First-principles data

Crystal, Symmetry, Functional, Volume [Å³/atom]
KScSeTe, R3m, DFT (r2SCAN), 29
CdHg4S2Te3, Cm, Stillinger-Weber (force field), 30